Simulation summary

We ran r²SCAN+rVV10 on a free-standing Hf₀.₅Zr₀.₅O₂ slab (parent phase: tetragonal P42/nmc, orientation: (001), cation layers: 5) (bare slab with cations ordered in alternating Hf and Zr planes, Miller indices for a 3.6 × 3.6 × 5.2 Å cell) (remark: not checked against measurements) and found that its surface energy (mean of both faces) is 1.7 J/m², its energy relative to the bulk monoclinic (P21/c) phase is 636.4 meV per cation, its energy of the crystal that it was cut from relative to the bulk monoclinic (P21/c) phase is 94.5 meV per cation and its magnitude of the difference between its faces' vacuum levels is 0.01 eV.

When a free-standing (001) film of 3 cation layers cut from tetragonal (P42/nmc) HfO2 (indexed on a 3.6 × 3.6 × 5.2 Å cell, bare, held to its symmetry) is calculated with HSE06 on r²SCAN+rVV10 geometries (remark: not checked against measurements; keeps its phase only while its symmetry is held), the surface energy (mean of both faces) is 1.3 J/m², the energy relative to the bulk monoclinic (P21/c) phase is 835.9 meV per cation and the magnitude of the difference between its faces' vacuum levels is 0.00 eV.

We ran LDA on r²SCAN+rVV10 geometries on a freestanding (211)-oriented antipolar Pbca ZrO₂ thin film with a thickness of 2 cation layers (indexing cell: 10.1 × 5.3 × 5.1 Å, adsorbates: none) (remark: not checked against measurements; it may have no barrier to the lower form; only metastable) and found that its surface energy (mean of both faces) is 1.4 J/m², its energy relative to the bulk monoclinic (P21/c) phase is 1041.6 meV per cation and its magnitude of the difference between its faces' vacuum levels is 0.00 eV.

When free-standing TiO₂ in the rutile structure (P42/mnm, (100) slab, thickness = 6 cation layers) (in-plane cell optimized, areas taken as A_0 (as cut), no surface passivation) is calculated with PBEsol on r²SCAN+rVV10 geometries (remark: not checked against measurements), the surface energy (mean of both faces) is 0.8 J/m² and the magnitude of the difference between its faces' vacuum levels is 0.01 eV.

We ran optB88-vdW//rev-vdW-DF2 on the (100) facet of Al₃Ta (tantalum trialuminide) in I4/mmm, No. 139 (axes: 3.8 × 3.8 × 8.6 Å) (remark: not checked against measurements) and found that its surface energy is 2.0 J/m².

We ran RPBE on rescaled PBEsol geometries on the (375) facet of TiN (titanium nitride) in Fm-3m, No. 225 (unreconstructed, vicinal to N-ended (111), lowest-energy edge termination in PBEsol at midway chemical potentials, whose least coordinated atom is N with 3 neighbours, with 1 fewer N atom per period than the crystal and its terraces would have) (remark: not checked against measurements) and found that its surface energy (chemical potentials midway between the pure elements' limits) is 2.2 J/m².

When a free-standing (10-10) film of 6 cation layers cut from wurtzite (P63mc) GaN (at +2% biaxial strain, bare) is calculated with LDA on r²SCAN+rVV10 geometries (remark: not checked against measurements), the surface energy (mean of both faces, relative to the equally strained crystal) is 1.7 J/m², the energy relative to the bulk wurtzite (P63mc) phase without strain is 351.8 meV per cation, the energy of the equally strained crystal that it was cut from relative to the bulk wurtzite (P63mc) phase without strain is 41.7 meV per cation and the magnitude of the difference between its faces' vacuum levels is 0.01 eV.

We ran PBEsol on r²SCAN+rVV10 geometries on a (11-20)-cut slab of B4 (wurtzite, P63mc) ZnO with 10 cationic layers and vacuum on both sides (H₂O coverage of 2 per 29 Å² on each side) (remark: the same calculation in r2SCAN+rVV10 missed its lab check) and found that its surface energy (mean of both faces, relative to the crystal and free H2O at 0 K) is -0.3 J/m² and its energy change from the bare film (per H2O taken up, negative if favorable) is -1.257 eV.

When the (110) facet of HfSi (hafnium monosilicide) in Pnma, No. 62 (outer planes as cut: Hf/Hf/Si/Si at depths of 0.0/0.5/0.9/1.2 Å, axes: 6.9 × 3.8 × 5.2 Å) is calculated with optB88-vdW//rev-vdW-DF2 (remark: not checked against measurements), the surface energy (at mid-range chemical potentials) is 2.4 J/m².

When an isolated slab of 3 cation layers cleaved from bulk Fm-3m fluorite CeO₂ parallel to (100) (clean surface) is calculated with PBEsol on r²SCAN+rVV10 geometries (remark: not checked against measurements), the surface energy (mean of both faces) is 1.6 J/m², the energy relative to the bulk cubic (fluorite, Fm-3m) phase is 958.8 meV per cation and the magnitude of the difference between its faces' vacuum levels is 0.00 eV.

When the 5-cation-layer free-standing (210) slab of NaCl-type MgO (Fm-3m) (clean surface) is calculated with PBEsol on r²SCAN+rVV10 geometries (remark: not checked against measurements), the surface energy (mean of both faces) is 1.8 J/m², the energy relative to the bulk rock salt (Fm-3m) phase is 901.7 meV per cation and the magnitude of the difference between its faces' vacuum levels is 0.00 eV.

Measurements on Cu (Fm-3m) find a mean surface energy of 1.75 J/m² (in ultra high vacuum or helium). When the (354) facet of Cu (copper) in Fm-3m, No. 225 (vicinal to (111), no surface reconstruction) is calculated with RPBE on rescaled PBEsol geometries (remark: not checked against measurements), the surface energy is 1.2 J/m².